Calculated properties

1. Sn2Si2CGe3 [#35]: GFN1-xTB (tight binding) G_H 30.33 GPa, Hill-averaged Young's modulus 81.06 GPa, Voigt-Reuss-Hill Poisson ratio ν_VRH 0.336, Vickers hardness (empirical model) 4.579 GPa
2. InAlPAs [#17]: r²SCAN G_H 38.91 GPa, Hill-averaged Young's modulus 99.08 GPa, Voigt-Reuss-Hill Poisson ratio ν_VRH 0.273, Vickers hardness (empirical model) 5.876 GPa, polycrystalline longitudinal sound velocity 5.412 km s⁻¹, S-wave velocity of the polycrystalline material 3.023 km s⁻¹
3. NbSn2 [#70]: PET-MAD-S 1.6 (machine-learned potential) G_H 48.88 GPa, Hill-averaged Young's modulus 124.3 GPa, Voigt-Reuss-Hill Poisson ratio ν_VRH 0.272, polycrystalline longitudinal sound velocity 4.376 km s⁻¹, S-wave velocity of the polycrystalline material 2.449 km s⁻¹, Θ_D (elastic) 287.8 K
4. RbNaCuAs [P21/m]: GGA-PBEsol G_H 7.69 GPa, Hill-averaged Young's modulus 18.98 GPa, Voigt-Reuss-Hill Poisson ratio ν_VRH 0.235, polycrystalline longitudinal sound velocity 2.396 km s⁻¹, S-wave velocity of the polycrystalline material 1.411 km s⁻¹, Θ_D (elastic) 156.0 K
5. AgAuO3 [#9]: SevenNet-l3i5 (machine-learned potential) G_H 29.80 GPa, Hill-averaged Young's modulus 77.61 GPa, Γ-point frequency of the computational cell's topmost phonon branch 547.3 1/cm, mixing enthalpy with respect to Fdd2 Ag2O3 and Fdd2 Au2O3 -17.32 meV per atom, Voigt-Reuss-Hill Poisson ratio ν_VRH 0.302, polycrystalline longitudinal sound velocity 3.515 km s⁻¹
6. Cd6TeSe5 [#1]: bond-order (force field) G_H 20.41 GPa, Hill-averaged Young's modulus 54.96 GPa, Γ-point frequency of the computational cell's topmost phonon branch 243.8 1/cm, mixing enthalpy with respect to P3121 CdTe and P3121 CdSe 15.00 meV per atom, Voigt-Reuss-Hill Poisson ratio ν_VRH 0.346, polycrystalline longitudinal sound velocity 3.671 km s⁻¹
7. ZnGeSbP [#24]: PET-OMat-S (machine-learned potential) G_H 29.95 GPa, Hill-averaged Young's modulus 76.00 GPa, Γ-point frequency of the computational cell's topmost phonon branch 313.9 1/cm, mixing enthalpy with respect to I-42d ZnGeP2 and I-42d ZnGeSb2 60.41 meV per atom, Voigt-Reuss-Hill Poisson ratio ν_VRH 0.269, polycrystalline longitudinal sound velocity 4.414 km s⁻¹
8. Ca4FeNi2C5 [C2/m]: r²SCAN (remark: not the ground state; doubtful) G_H 33.51 GPa, Hill-averaged Young's modulus 88.09 GPa, Voigt-Reuss-Hill Poisson ratio ν_VRH 0.315, polycrystalline longitudinal sound velocity 6.028 km s⁻¹, S-wave velocity of the polycrystalline material 3.135 km s⁻¹, Θ_D (elastic) 414.7 K
9. V4Ni2Pd [#65]: MACE-MPA-0 (machine-learned potential) G_H 78.43 GPa, Hill-averaged Young's modulus 204.0 GPa, Γ-point frequency of the computational cell's topmost phonon branch 352.6 1/cm, mixing enthalpy with respect to P6/mmm V4Ni3 and P6/mmm V4Pd3 7.964 meV per atom, Voigt-Reuss-Hill Poisson ratio ν_VRH 0.300, polycrystalline longitudinal sound velocity 5.926 km s⁻¹
10. SnPb5SeTe2S3 [Pm]: PET-OMat-S (machine-learned potential) G_H 15.32 GPa, Hill-averaged Young's modulus 38.89 GPa, Γ-point frequency of the computational cell's topmost phonon branch 203.2 1/cm, mixing enthalpy with respect to Pm SnPb5SeTe5 and Pm SnPb5SeS5 34.36 meV per atom, Voigt-Reuss-Hill Poisson ratio ν_VRH 0.269, polycrystalline longitudinal sound velocity 2.639 km s⁻¹
11. half-Heusler TiNiGe [#216]: LDA G_H 94.06 GPa, Hill-averaged Young's modulus 238.8 GPa, elastic constant C11 282.0 GPa, elastic constant C12 117.7 GPa, elastic constant C44 102.9 GPa, Voigt-Reuss-Hill Poisson ratio ν_VRH 0.269
12. Ti6NbMoCo4 [#139]: MACE-MPA-0 (machine-learned potential) G_H 37.60 GPa, Hill-averaged Young's modulus 104.5 GPa, Γ-point frequency of the computational cell's topmost phonon branch 290.2 1/cm, mixing enthalpy with respect to P4/mmm Ti3MoCo2 and P4/mmm Ti3NbCo2 13.16 meV per atom, Voigt-Reuss-Hill Poisson ratio ν_VRH 0.390, polycrystalline longitudinal sound velocity 5.497 km s⁻¹
13. La2CeIn2 [#71]: PET-OMat-S (machine-learned potential) (remark: doubtful: it relaxed to a cell whose proportions differ from the given one's by over 8%) G_H 17.45 GPa, Hill-averaged Young's modulus 45.23 GPa, Γ-point frequency of the computational cell's topmost phonon branch 135.8 1/cm, mixing enthalpy with respect to Immm La3In2 and Immm Ce3In2 32.98 meV per atom, Voigt-Reuss-Hill Poisson ratio ν_VRH 0.296, polycrystalline longitudinal sound velocity 3.034 km s⁻¹
14. BaSbSe2F [P21/c]: rVV10 G_H 12.91 GPa, Hill-averaged Young's modulus 33.41 GPa, Voigt-Reuss-Hill Poisson ratio ν_VRH 0.294
15. Mo5Se9Te [#8]: MACE-MPA-0+D3(BJ) (machine-learned potential) G_H 30.94 GPa, Hill-averaged Young's modulus 77.95 GPa, Voigt-Reuss-Hill Poisson ratio ν_VRH 0.260
16. CuNi5Sb2 [#139]: MACE-MPA-0 (machine-learned potential) G_H 57.97 GPa, Hill-averaged Young's modulus 153.9 GPa, Γ-point frequency of the computational cell's topmost phonon branch 223.5 1/cm, mixing enthalpy with respect to Pm-3m Ni3Sb and Pm-3m Cu3Sb 6.970 meV per atom, Voigt-Reuss-Hill Poisson ratio ν_VRH 0.328, polycrystalline longitudinal sound velocity 4.889 km s⁻¹